DFT (PBEsol) predicts that tin on the germanium site in B20 RhGe (1 in 16) has a DOS near EF (about ±0.4 eV) of 0.327 states/eV per atom.